Simulation summary

rVV10 predicts that a 2D slab of ScNbSe₂Te₂ [#31] (1-layer) has a computed bandgap energy of 0.00 eV.
Experimentally, AlN (F-43m) has a band gap of 5.34 eV (zincblende). HSEsol predicts that 3C-aluminium nitride has a computed bandgap energy of 4.48 eV.
BLYP gives the (11-20) surface of CoCuSi4 [R-3m] (5.8 Å film) a computed bandgap energy of 0.00 eV.
Experiment gives bulk InN (wurtzite, P63mc) a band gap of 0.7 eV (298 K, approximate). PBEsol gives w-indium mononitride(11-20) (3.5-Å-thick slab) a computed bandgap energy of 1.09 eV.
PBE predicts that the (001) surface of RhSn [P213] (10.3 Å film) has a computed bandgap energy of 0.00 eV.
PBE gives germanium(001) [#96] (3.6 Å thick hydrogen-passivated film) a computed bandgap energy of 2.70 eV.
PBE0@PBE predicts that Cd2SeTe [P3m1] has a computed bandgap energy of 1.54 eV.
HSE06 predicts that a sheet of hexagonal GeSb2Te4 [R-3m] (2 layers) has a computed bandgap energy of 0.62 eV.
HSE06@PBE predicts that SrCa₂F₆(10-10) [#164] (10.2-Å-thick slab) has a computed bandgap energy of 7.83 eV.
When bulk CuScO2 (phase not stated) is measured, the band gap is 3.5 eV. PBE gives 2H-copper scandium oxide(11-20) [#194] (6.4-Å-thick slab) a computed bandgap energy of 2.19 eV.
PBE gives ordered ZrSi₀.₅Ge₀.₅O₄ [#47] a computed bandgap energy of 1.25 eV.
PBE0@PBE predicts that ordered Mg₀.₂₅Cd₀.₅Zn₀.₂₅Te [#8] has a computed bandgap energy of 2.43 eV.
HSE06@PBE gives ordered Cs₀.₅K₀.₅F(110) [#123] (5.7-Å-thick slab) a computed bandgap energy of 6.12 eV.
PBEsol predicts that Y2ClF [R3m] has a computed bandgap energy of 0.00 eV.
Experiment gives bulk TlCl (cubic, Pm-3m) a band gap of 3.2 eV. WC predicts that thallium monochloride(001) [#225] (16.3-Å-thick slab) has a computed bandgap energy of 2.60 eV.
Experiment gives bulk ZrSe2 (C6 (CdI2 type), P-3m1) an optical gap of 1.2 eV (298 K). rSCAN gives zirconium(IV) selenide(100) [#29] (13.3-Å-thick slab) a computed bandgap energy of 1.03 eV.
In the lab, bulk LiTaO3 (R3c) shows a band gap of 4.7 eV. PBEsol gives the (11-20) surface of ferroelectric LiTaO3 [R3c] (10.3 Å film) a computed bandgap energy of 3.42 eV.
PBEsol predicts that Y₂Re₂AlSb(010) [#38] (4.2-Å-thick slab) has a computed bandgap energy of 0.00 eV.
When bulk MgSiO3 (enstatite, Pbca) is measured, the band gap is 8.8 eV (300 K, normal-incidence specular reflectance). HSE06@PBE gives the (11-20) surface of akimotoite (MgSiO3) [R-3] (7.1 Å film) a computed bandgap energy of 5.42 eV.
r2SCAN gives ordered Hf₀.₂₅Ti₀.₇₅N(010) [#12] (7.7-Å-thick slab) a computed bandgap energy of 0.00 eV.
As measured, bulk MoB2 (hexagonal, P6/mmm) has a band gap of 0 eV (metallic, no gap). LDA predicts that AlB2-type molybdenum diboride(11-20) (7.6-Å-thick slab) has a computed bandgap energy of 0.00 eV.
Measurements on ZnO (F-43m) find a band gap of 3.27 eV (zinc blende). GW (G0W0@PBE) predicts that ZnO [F-43m] has a computed bandgap energy of 1.30 eV.
As measured, bulk GaSb (cubic, F-43m) has a band gap of 0.72 eV (300 K). PW91 gives the (110) surface of zinc-blende GaSb [F-43m] (6.6 Å film) a computed bandgap energy of 0.17 eV.
Measurements on bulk ZrN (NaCl type, Fm-3m) find a band gap of 0 eV (a metal, no gap). r2SCAN gives B1 zirconium(III) nitride(001) (13.8-Å-thick slab) a computed bandgap energy of 0.00 eV.